Simulation summary

Ba3HfSn2O9 [P-3m1] | evGW0@r²SCAN | calculated maximum bandgap in the neighbourhood of the Fermi energy: 4.777 eV | calculated ε(lowest unoccupied) − ε(highest occupied): 4.777 eV
Ta2WMoSe8 [P1], neutral W-on-Se antisite (site 5 of 8), 24-atom cell, from the pure elements | TM (remark: doubtful: it includes the strain energy of another functional's geometry) | ΔE_f: 4.75 eV
Pt2NiAg (11-20) [R-3m], 4.1 Å film | HSE06 | magnetic moment: 0.58 μB per atom
ZrMo2N3 [P63/mcm], Ru substitutional on Mo, 1 in 12 | r²SCAN | near-Fermi-level density of states (DOS, window half-width ≈ 0.4 eV): 0.462 states/eV per atom
Ti3Se5 [P-1] | HSE06 | near-Fermi-level density of states (DOS, window half-width ≈ 0.4 eV): 0.389 states/eV per atom
Ga3PAs2 [C2221], neutral P antisite on the As site (site 2 of 2), 24-atom cell | r²SCAN+D3(BJ) | calculated maximum bandgap in the neighbourhood of the Fermi energy: 1.405 eV | calculated ε(lowest unoccupied) − ε(highest occupied): 1.405 eV
KLuO2 (11-20) [R-3m], 8.4 Å film | PBEsol | IP: 3.51 eV
InSnSe3 (001) [P-1], 21.6 Å film | r²SCAN | E_vac − E_F: 5.33 eV
TaMo3ReS10 [Cm] | r²SCAN+rVV10 (remark: doubtful: it includes the strain energy of another functional's geometry) | formation energy per atom: -1.04 eV per atom
Zn5Hg3Se4Te4 [Cm] | r²SCAN | mean Zn–neighbor distance (4 nearest neighbors): 2.569 Å | mean Hg–neighbor distance (4 nearest neighbors): 2.753 Å
CaTaPd6 [P4/mmm], Cu substitutional on Pd (next to 4 Ca and 8 Pd), 1 in 24 | r²SCAN+SOC (remark: doubtful) | near-Fermi-level density of states (DOS, window half-width ≈ 0.4 eV): 0.195 states/eV per atom
Y2Ge3 [Immm] | MS-B86bl | near-Fermi-level density of states (DOS, window half-width ≈ 0.4 eV): 0.349 states/eV per atom
Ag2PO4 [Fddd], (001) surface, 5.9 Å film | LDA | E_vac − E_F: 7.85 eV
Fe4Co (0001) [P-3m1], 19.2 Å film | HSE06 | E_vac − E_F: 4.60 eV
CaAuBi (110) [F-43m], 19.4 Å film | r²SCAN+SOC | γ_surf: 0.70 J/m2
VGe2 [I4/mmm], neutral O interstitial, 27-atom cell | HSEsol | near-Fermi-level density of states (DOS, window half-width ≈ 0.4 eV): 0.361 states/eV per atom